First-principles data

Sc2SSeTe, sheet
functional: LAK
hole mass (harmonic mean over directions): 0.219 m_e